At the DFT-PBEsol level, N at the asymmetric 82° grain boundary (-1 3 -2)/(-1 0 1) in C54 TiSi2 (lowest arrangement found, 4.97 solute atoms per nm², with a the shortest axis and c the longest) (remark: not checked against measurements; the solute changed the boundary's structure; a lower structure may exist) shows a segregation energy from its most stable site in bulk TiSi2 (negative if bound) (mean per solute atom) of -1.33 eV.